Simulation summary

Task: estimate the r2SCAN-L result for Au2 Ni1 Sn2 (space group P-6m2).
Answer: near-Fermi-level density of states (DOS, window half-width ≈ 0.2 eV) 0.390 states/eV per atom

Task: estimate the vdW-DF3-opt2 result for Ni1 Sb1 Ti1 (space group P63mc).
Answer: near-Fermi-level density of states (DOS, window half-width ≈ 0.2 eV) 0.724 states/eV per atom

Q: What does optB86b-vdW give for full-Heusler MnRh2Ge?
A: The near-Fermi-level density of states (DOS, window half-width ≈ 0.2 eV) is 0.550 states/eV per atom, the average band velocity magnitude at E_F is 3.723 10⁵ m/s, the DOS spin polarization near E_F is 2.35 % and the largest local spin magnetic moment μ_spin is 3.628 μ_B.

Task: estimate the r2SCAN result for SrAg2PbS4 (space group I-42m).
Answer: near-Fermi-level density of states (DOS, window half-width ≈ 0.2 eV) 0.559 states/eV per atom, G_VRH 12.91 GPa, E_Hill 35.63 GPa and ν_VRH 0.380

Task: estimate the optB86b-vdW result for Nb2 P4 W1 Zr1 (space group Pmm2).
Answer: near-Fermi-level density of states (DOS, window half-width ≈ 0.2 eV) 0.385 states/eV per atom

Q: What does HSE12s give for Ag2 Pd1 Y3 (space group P-3m1)?
A: The near-Fermi-level density of states (DOS, window half-width ≈ 0.2 eV) is 0.548 states/eV per atom.

Task: estimate the vdW-DF-cx result for SbGa4As5 (space group R3m).
Answer: near-Fermi-level density of states (DOS, window half-width ≈ 0.2 eV) 0.366 states/eV per atom

Task: estimate the LDA result for In4NPAs2 (space group R3m) (+2% uniaxial strain along [1-100]).
Answer: near-Fermi-level density of states (DOS, window half-width ≈ 0.2 eV) 0.093 states/eV per atom, strain energy 2.052 meV per atom and uniaxial tensile stress (negative in compression) 1.410 GPa

Task: estimate the PBEsol result for Ga2 O1 Y4 (space group I4/mmm) (remark: doubtful: the average over energy may be far from the value at the Fermi level itself, and can even change the other way).
Answer: near-Fermi-level density of states (DOS, window half-width ≈ 0.2 eV) 0.521 states/eV per atom

Task: estimate the AM05 result for Ag1 Ni2 Pd1 Sn2 (space group Cmmm) (+0.8% equibiaxial strain in (100)).
Answer: near-Fermi-level density of states (DOS, window half-width ≈ 0.2 eV) 0.503 states/eV per atom, strain energy 1.033 meV per atom and average in-plane normal stress (+ tensile, − compressive) 1.203 GPa

Q: What does WC give for As1 Au1 (space group Cmcm)?
A: The near-Fermi-level density of states (DOS, window half-width ≈ 0.2 eV) is 0.373 states/eV per atom and the average band velocity magnitude at E_F is 6.449 10⁵ m/s.

Q: What does optB88-vdW give for Mo1 N1 (space group R3m)?
A: The near-Fermi-level density of states (DOS, window half-width ≈ 0.2 eV) is 0.428 states/eV per atom and the average band velocity magnitude at E_F is 5.961 10⁵ m/s.

Q: What does r2SCAN give for N3 Sc2 Ti1 (space group Immm)?
A: The near-Fermi-level density of states (DOS, window half-width ≈ 0.2 eV) is 0.238 states/eV per atom.

Q: What does r2SCAN give for Ta5 W1 (space group Cmmm)?
A: The near-Fermi-level density of states (DOS, window half-width ≈ 0.2 eV) is 1.062 states/eV per atom.

Task: estimate the LDA result for Al3 Ru2 (space group I4/mmm).
Answer: near-Fermi-level density of states (DOS, window half-width ≈ 0.2 eV) 0.270 states/eV per atom

Task: estimate the r2SCAN+rVV10 result for Re1 Se1 Te3 Ti1 (space group P3m1) (in the TiZrSeTe3 lattice).
Answer: near-Fermi-level density of states (DOS, window half-width ≈ 0.2 eV) 0.561 states/eV per atom

Q: What does rSCAN give for C1 Ga1 Re2 (space group P63/mmc)?
A: The near-Fermi-level density of states (DOS, window half-width ≈ 0.2 eV) is 0.757 states/eV per atom.

Task: estimate the r2SCAN result for Cd1 Cs2 F6 Na1 (space group Fm-3m) (remark: doubtful: the average over energy may be far from the value at the Fermi level itself, and can even change the other way).
Answer: near-Fermi-level density of states (DOS, window half-width ≈ 0.2 eV) 0.865 states/eV per atom

Task: estimate the LDA result for In1 Ti1 (space group Pmma) (in the TiAl lattice).
Answer: near-Fermi-level density of states (DOS, window half-width ≈ 0.2 eV) 0.991 states/eV per atom and average band velocity magnitude at E_F 2.267 10⁵ m/s

Q: What does v2-sregTM give for B2 Cr2 In1 (space group Cmmm) (+3% uniaxial deformation along [010])?
A: The near-Fermi-level density of states (DOS, window half-width ≈ 0.2 eV) is 0.729 states/eV per atom.

Task: estimate the r2SCAN result for LiCu2BiS4 (space group I-42m) (+1.5% biaxial strain in the (001) plane).
Answer: near-Fermi-level density of states (DOS, window half-width ≈ 0.2 eV) 0.416 states/eV per atom, strain energy 1.410 meV per atom and average in-plane normal stress (+ tensile, − compressive) 0.721 GPa

Task: estimate the vdW-DF3-opt2 result for Ag5 Zr1 (space group Cmmm).
Answer: near-Fermi-level density of states (DOS, window half-width ≈ 0.2 eV) 0.739 states/eV per atom

Task: estimate the GFN1-xTB (tight binding) result for C1 Si3 (space group P-4m2).
Answer: near-Fermi-level density of states (DOS, window half-width ≈ 0.2 eV) 0.154 states/eV per atom and average band velocity magnitude at E_F 2.617 10⁵ m/s

Q: What does r2SCAN give for Cu1 Pt1 Ru1 Ta1 (space group Pmmm)?
A: The near-Fermi-level density of states (DOS, window half-width ≈ 0.2 eV) is 0.183 states/eV per atom, the average band velocity magnitude at E_F is 5.170 10⁵ m/s, the unscreened plasma energy averaged over polarisation directions is 3.397 eV and the ⟨ρλ⟩ (orientational average) is 29.49 10⁻¹⁶ Ω m².

Q: What does PBEsol give for Mo2 Sc1 Si2 (space group P4/mbm)?
A: The near-Fermi-level density of states (DOS, window half-width ≈ 0.2 eV) is 0.741 states/eV per atom, the G_VRH is 102.6 GPa, the E_Hill is 259.8 GPa, the elastic tensor component C11 is 313.6 GPa, the elastic tensor component C12 is 100.9 GPa and the elastic tensor component C13 is 125.7 GPa.

Q: What does PBEsol give for Li1 Ta1 Ti2 (space group P4/mmm)?
A: The near-Fermi-level density of states (DOS, window half-width ≈ 0.2 eV) is 1.234 states/eV per atom, the average band velocity magnitude at E_F is 2.452 10⁵ m/s, the unscreened plasma energy averaged over polarisation directions is 4.034 eV, the Drude plasma frequency for light polarized in the basal plane is 4.361 eV, the ω_p ∥ c is 3.285 eV and the ⟨ρλ⟩ (orientational average) is 9.783 10⁻¹⁶ Ω m².

Task: estimate the PBEsol result for Li1 Pd1 Rh1 Zn1 (space group F-43m).
Answer: near-Fermi-level density of states (DOS, window half-width ≈ 0.2 eV) 0.529 states/eV per atom, average band velocity magnitude at E_F 5.389 10⁵ m/s, G_VRH 54.89 GPa, E_Hill 146.0 GPa, elastic tensor component C11 184.9 GPa and elastic tensor component C12 121.8 GPa

Q: What does HSE06 give for Nb2 Ni1 Si2 (space group Immm)?
A: The near-Fermi-level density of states (DOS, window half-width ≈ 0.2 eV) is 0.190 states/eV per atom.

Task: estimate the rMS-RPBEl result for B2 Fe1 Mn3 (space group Fmm2) (+1% equibiaxial strain in (001)).
Answer: near-Fermi-level density of states (DOS, window half-width ≈ 0.2 eV) 1.030 states/eV per atom, strain energy 2.475 meV per atom and average in-plane normal stress (+ tensile, − compressive) 4.322 GPa

Q: What does optB88-vdW give for C2 Sc2 Ti1 (space group C2/c) (in the Sc2VC2 lattice)?
A: The near-Fermi-level density of states (DOS, window half-width ≈ 0.2 eV) is 0.570 states/eV per atom.

Task: estimate the PBEsol result for Mo2Ni (space group I4/mcm).
Answer: near-Fermi-level density of states (DOS, window half-width ≈ 0.2 eV) 1.030 states/eV per atom, G_VRH 100.7 GPa, E_Hill 268.7 GPa, elastic tensor component C11 395.9 GPa, elastic tensor component C12 233.0 GPa and elastic tensor component C13 195.1 GPa

Task: estimate the PBEsol result for Bi1 Cl2 Sr2 (space group I4/mmm).
Answer: near-Fermi-level density of states (DOS, window half-width ≈ 0.2 eV) 0.219 states/eV per atom